r2SCAN+rVV10 gives C8H11BO4 (P-1) an enthalpy of formation of -0.48 eV per atom. DFT-r2SCAN predicts that GaRh7 (Fm-3m) has an enthalpy of formation of -0.18 eV per atom. r2SCAN+U+rVV10 gives MnKAsCl6 (P312) an enthalpy of formation of -1.37 eV per atom. DFT-r2SCAN predicts that BiAuAg6 (P-6m2) has an enthalpy of formation of 0.03 eV per atom. r2SCAN+U predicts that MoO2 (Pnma) has an enthalpy of formation of -1.97 eV per atom. When MoO2 (P21/c) is measured, the formation enthalpy is -2.032 eV/atom. DFT-r2SCAN predicts that Au3Cu4Ni (I4/mmm) has an enthalpy of formation of -0.01 eV per atom. DFT-r2SCAN gives PtLa2P2 (P63/mmc) an enthalpy of formation of -1.65 eV per atom. DFT-r2SCAN predicts that Al9NiBa (P63/mmc) has an enthalpy of formation of -0.27 eV per atom. DFT-r2SCAN predicts that La3Pd2Ga9 (Immm) has an enthalpy of formation of -0.72 eV per atom. r2SCAN+U predicts that NaLi2CrF6 (R3) has an enthalpy of formation of -3.12 eV per atom. DFT-r2SCAN gives Ti3CAs (Cmcm) an enthalpy of formation of -1.03 eV per atom. r2SCAN+U predicts that Sn2FeF11 (Ibam) has an enthalpy of formation of -2.54 eV per atom. DFT-r2SCAN predicts that Pd3NaSi2 (Imm2) has an enthalpy of formation of -0.63 eV per atom. r2SCAN+U gives PuAl2CeO6 (C2) an enthalpy of formation of -3.60 eV per atom. DFT-r2SCAN gives InAu5Ag (C2/c) an enthalpy of formation of -0.05 eV per atom. DFT-r2SCAN predicts that Dy5Si3C (P63/mcm) has an enthalpy of formation of -0.73 eV per atom. DFT-r2SCAN gives Al2InMgSr (Imm2) an enthalpy of formation of -0.30 eV per atom. DFT-r2SCAN gives Pd3Ag3LiO8 (C2/m) an enthalpy of formation of -0.56 eV per atom. DFT-r2SCAN gives NiBaN3 (C2/m) an enthalpy of formation of -0.36 eV per atom. DFT-r2SCAN predicts that PuCl3 (P63/m) has an enthalpy of formation of -2.46 eV per atom. In the lab, PuCl3 (P63/m) shows a formation enthalpy of -229.8 kcal/mol (298 K). r2SCAN+rVV10 gives InNaRb2I4 (P2/m) an enthalpy of formation of -1.31 eV per atom. DFT-r2SCAN predicts that In2Zn2Ba (I4/mmm) has an enthalpy of formation of -0.41 eV per atom. DFT-r2SCAN predicts that CePu2N4 (Fd-3m) has an enthalpy of formation of -1.43 eV per atom. DFT-r2SCAN gives AgS2 (Pa-3) an enthalpy of formation of -0.08 eV per atom. r2SCAN+U gives V6Fe4Ca3O24 (P-1) an enthalpy of formation of -2.41 eV per atom. DFT-r2SCAN predicts that PuRb2O3 (C2/m) has an enthalpy of formation of -2.48 eV per atom. DFT-r2SCAN gives In11Mg (P4/mmm) an enthalpy of formation of -0.02 eV per atom. r2SCAN+rVV10 gives CH6F6N3P (R-3m) an enthalpy of formation of -1.47 eV per atom. DFT-r2SCAN predicts that D019 WCo3 (P63/mmc) has an enthalpy of formation of 0.09 eV per atom. DFT-r2SCAN predicts that Pt3Y2Ca2 (R-3m) has an enthalpy of formation of -1.07 eV per atom. DFT-r2SCAN predicts that NaCuPuS3 (Cmcm) has an enthalpy of formation of -1.42 eV per atom. DFT-r2SCAN gives Ga2Sc5Te (I4/mcm) an enthalpy of formation of -0.73 eV per atom.